r²SCAN+rVV10 gives F on Se's site in cristobalite-like GeSe2 (I-42d) a Bader charge of the F atom in charge state +1 of -0.75 e and a Bader charge of the F atom in charge state -1 of -0.74 e.